Calculated properties

| Formula | Case | Theory | Remark | Result |
|---|---|---|---|---|
| gas-phase reaction GaH3(NH2Me) → GaH3 + MeNH2 | - | PBE0-D3(BJ) | this method missed its lab check | bond strength as the dissociation enthalpy at T = 298 K 98.5 kJ/mol; molar reaction entropy Δ_rS_m at 298 K and 1 bar 137 J/(mol K) |
| gas-phase reaction BMe2I → BMeI + Me | - | PBE0-D3(BJ) | not checked against measurements | bond strength as the dissociation enthalpy at T = 298 K 423.9 kJ/mol; molar reaction entropy Δ_rS_m at 298 K and 1 bar 165 J/(mol K) |
| gas-phase reaction Ti(SH)4 → Ti(SH)3 + SH | - | CCSD(T)//PBE0-D3(BJ) | not checked against measurements | bond strength as the dissociation enthalpy at T = 298 K 307.7 kJ/mol |
| gas-phase reaction TaF4(OEt) → TaF3(OEt) + F | - | ωB97M(2)//PBE0-D3(BJ) | - | bond strength as the dissociation enthalpy at T = 298 K 583.0 kJ/mol |
| gas-phase reaction MoCl5(NH2Me) → MoCl5 + MeNH2 | - | ωB97M-V//PBE0-D3(BJ) | this method missed its lab check | bond strength as the dissociation enthalpy at T = 298 K 119.1 kJ/mol; G(products) − G(reactants) at 298 K and 1 bar 70 kJ/mol; G(products) − G(reactants) at 500 K and 1 bar 37 kJ/mol; G(products) − G(reactants) at 700 K and 1 bar 3 kJ/mol |
| gas-phase reaction In(iBu)3 → In(iBu)2 + iBu | - | ωB97M-V//PBE0-D3(BJ) | not checked against measurements | bond strength as the dissociation enthalpy at T = 298 K 256.2 kJ/mol; G(products) − G(reactants) at 298 K and 1 bar 195 kJ/mol; G(products) − G(reactants) at 500 K and 1 bar 151 kJ/mol; G(products) − G(reactants) at 700 K and 1 bar 106 kJ/mol |
| gas-phase reaction Sn(NMe2)3(OiPr) → Sn(NMe2)2(OiPr) + NMe2 | - | ωB97M(2)//PBE0-D3(BJ) | not checked against measurements | bond strength as the dissociation enthalpy at T = 298 K 246.8 kJ/mol |
| gas-phase reaction SnH(NMe2)3 → Sn(NMe2)3 + H | - | ωB97M-V//PBE0-D3(BJ) | - | bond strength as the dissociation enthalpy at T = 298 K 288.3 kJ/mol; G(products) − G(reactants) at 298 K and 1 bar 255 kJ/mol; G(products) − G(reactants) at 500 K and 1 bar 231 kJ/mol; G(products) − G(reactants) at 700 K and 1 bar 207 kJ/mol |
| gas-phase reaction TaF3(OH)2 → TaF3(OH) + OH | - | r2SCAN-D4//PBE0-D3(BJ) | not checked against measurements | bond strength as the dissociation enthalpy at T = 298 K 476.1 kJ/mol |
| gas-phase reaction Te(NHMe)2 → Te(NHMe) + NHMe | - | ωB97M-V//PBE0-D3(BJ) | not checked against measurements | bond strength as the dissociation enthalpy at T = 298 K 200.1 kJ/mol; G(products) − G(reactants) at 298 K and 1 bar 146 kJ/mol; G(products) − G(reactants) at 500 K and 1 bar 109 kJ/mol; G(products) − G(reactants) at 700 K and 1 bar 72 kJ/mol |
| the gas-phase reaction Co(thd)3 → Co(thd)2 + thd | thd: 2,2,6,6-tetramethyl-3,5-heptanedionato | PBE0-D3(BJ) | not checked against measurements; the functionals disagree widely | bond strength as the dissociation enthalpy at T = 298 K 192.7 kJ/mol; molar reaction entropy Δ_rS_m at 298 K and 1 bar 270 J/(mol K) |
| the gas-phase reaction Mg(dmp)2 → Mg(dmp) + dmp | dmp: 3-dimethylaminopropyl | r2SCAN-D4//PBE0-D3(BJ) | not checked against measurements | bond strength as the dissociation enthalpy at T = 298 K 292.5 kJ/mol |